Crystal	Space group	Functional	Average volume per atom [A^3/atom]
cubic perovskite SrFeO3	-	PBEsol	10.9
O6 S1 Si1 Sr1	P312	SevenNet-l3i5+D3(BJ) (machine-learned potential)	11.1